Computed values

Task: estimate the PET-OMat-S+D3(BJ) (machine-learned potential) result for Fe substituting for Se in beta-GaSe (P63/mmc) (1 in 16).
Answer: ΔE_sub 3.70 eV

Q: What does HSE06+D3(BJ) give for a neutral Ti vacancy defect (Vac_Ti) in Hf₂S₁₀Ti₂Zr (P-3m1, no. 164) (relative to the pure elements, supercell of 45 atoms) (remark: doubtful: it includes the strain energy of another functional's geometry)?
A: The E_f is 5.92 eV.

Q: What does rVV10 give for a Hf-on-Ga substitution (Hf_Ga) in Heusler Co₂FeGa (doped with 25% hafnium)?
A: The electronic DOS in a window of about ±0.4 eV centered on the Fermi energy is 0.602 states/eV per atom, the spin polarisation in the vicinity of the Fermi level is -36.50 %, the total spin moment ms of the cell is 20.45 μB and the maximum spin magnetic moment on a single atom is 2.894 μB.

Q: What does PBEsol give for Cu₃Ni₃Ti₂ (R32, no. 155)?
A: The min. optical phonon freq. at Γ (imag. as negative) is 80.75 cm^-1.

Q: What does r2SCAN give for a Sn-on-Ta substitution (Sn_Ta) (site 2 of 2) in N₅Ta₃ (Cmcm, no. 63) (doped with 16.7% tin)?
A: The lattice constant a is 3.877 Å, the lattice parameter b is 10.39 Å, the lattice parameter c is 10.38 Å, the mean distance between the dopant and its 6 nearest neighbours is 2.174 Å and the atomic volume change ΔΩ/Ω0 is 2.148 %.

Q: What does LDA give for a neutral Zn antisite on the Sn site (Zn_Sn) in Mg₃O₈Sn₂Zn (Imm2, no. 44) (relative to the pure elements, supercell of 28 atoms) (remark: doubtful: it includes the strain energy of another functional's geometry)?
A: The E_f is 4.63 eV.

Q: What does HSE06 give for Ge₃Ta₄V (I4/mcm, no. 140)?
A: The calculated electronic band gap is 0.00 eV.

Task: estimate the HSEsol result for O₄SeTe (C222₁, no. 20).
Answer: calculated electronic band gap 3.95 eV

Q: What does r2SCAN give for a film with its surfaces parallel to the (10-10) planes of GaMgPd (approximately 8 Å thick, indexed in the ordered unit cell, with Y on the outermost Ga sites)?
A: The work function φ is 3.47 eV.

Task: estimate the PBEsol result for BPt₂ (P6₃/mmc, no. 194).
Answer: mean atomic volume 12.5 Å³ per atom

Q: What does HISS give for Ba₂Pd₄S₇Sb (P1, no. 1) (middle dopant–dopant configuration)?
A: The calculated widest DOS gap near the Fermi level EF is 0.774 eV and the calculated energy gap between occupied and unoccupied states is 0.774 eV.

Task: estimate the r2SCAN+rVV10 result for a neutral Pd-on-Rh antisite in Y5Rh2Pd (Fmmm) (32-atom cell, from the pure elements).
Answer: E_f 0.10 eV

Q: What does TM give for CuAlGe (F-43m) (remark: doubtful: it includes the strain energy of another functional's geometry)?
A: The heat of formation is -0.06 eV per atom.

Task: estimate the r2SCAN result for neutral interstitial C (Cᵢ) in Bi₂SrZn (I4/mmm, no. 139) (periodic cell with 32 atoms).
Answer: electronic DOS in a window of about ±0.4 eV centered on the Fermi energy 0.236 states/eV per atom

Task: estimate the PBEsol result for BiCuO₃ (P2₁/c, no. 14) (remark: doubtful).
Answer: electron effective mass m* 1.51 m_e

Task: estimate the PBEsol+DMFT result for a neutral vanadium vacancy defect (Va_V) in CN₃V₂W₂ (Fmm2, no. 42) (periodic cell with 24 atoms).
Answer: largest long-lived d-shell local moment in the paramagnetic state 0.417 μB and largest equal-time local magnetic moment of any d shell 1.751 μB

Q: What does MS-B86bl give for a (10-10) film of SrPtZn (about 12 Å thick (on the ordered crystal's own axes), with La for the outermost Sr) (remark: doubtful)?
A: The electronic DOS in a window of about ±0.2 eV centered on the Fermi energy is 0.431 states/eV per atom.

Q: What does r2SCAN give for a Se-on-Te substitution (Se_Te) in Sb₃Sn₄Te (Cmmm, no. 65) (1 in every 4 substituted)?
A: The electronic DOS in a window of about ±0.4 eV centered on the Fermi energy is 0.448 states/eV per atom.

Q: What does SOGGA give for CuZn15 (P-6m2)?
A: The electronic DOS in a window of about ±0.4 eV centered on the Fermi energy is 0.208 states/eV per atom.

Task: estimate the PBEsol result for a neutral Si antisite on the Sn site (Si_Sn) in Si₄Sn (I-4m2, no. 119) (supercell size: 30 atoms, chemical potential limit: Sn-rich).
Answer: E_f -0.54 eV

Task: estimate the r2SCAN result for Ga-III.
Answer: electronic DOS in a window of about ±0.4 eV centered on the Fermi energy 0.369 states/eV per atom

Task: estimate the r2SCAN result for Na substituting for K in RbKMg2H6 (P4/mmm) (1 in 4).
Answer: ΔE_sub 0.49 eV

Task: estimate the PET-OMAD-S (machine-learned potential) result for AuCu₅Pt₂ (I4/mmm, no. 139).
Answer: bulk modulus B0 174 GPa

Task: estimate the HSE06 result for F₆LiV (C2/m, no. 12).
Answer: calculated electronic band gap 5.03 eV

Task: estimate the sX-LDA result for Al₃AsGa₂Sb₄ (Cm, no. 8).
Answer: calculated lowest direct bandgap 0.799 eV

Task: estimate the PBEsol result for the neutral K self-interstitial (Kᵢ) in Cl₆K₂MnNa (I4/m, no. 87) (relative to the pure elements, supercell of 30 atoms).
Answer: E_f -1.52 eV

Task: estimate the HSE06 result for the Ag₅Ga₄ (110) surface (I4/mmm, no. 139) (thickness t = 14.0 Å) (remark: doubtful: the cells may differ in a second way, such as a distortion that only some of them made, so their differences needn't come from the stated change).
Answer: work function φ 4.32 eV

Q: What does r2SCAN+rVV10 give for the NiRh₄Zn (100) surface (C2/m, no. 12) (thickness t = 13.0 Å)?
A: The surface energy γ is 2.25 J m⁻².

Q: What does r2SCAN+D3(BJ)+SOC give for the GeHfIr (100) surface (Pnma, no. 62) (thickness t = 6.5 Å) (remark: doubtful: it includes the strain energy of another functional's geometry)?
A: The surface energy γ is 2.32 J m⁻².

Task: estimate the PBEsol result for Cs₂GeSeTe (P2₁/m, no. 11).
Answer: heat of formation -0.76 eV per atom

Q: What does PBEsol give for Cd₃Se₂Te (Cc, no. 9)?
A: The calculated electronic band gap is 0.53 eV.

Q: What does PBEsol give for a neutral O vacancy (site 3 of 3) in Ni2P2O7 (C2/m) (33-atom cell, from the pure elements) (remark: not the ground state)?
A: The E_f is 3.89 eV.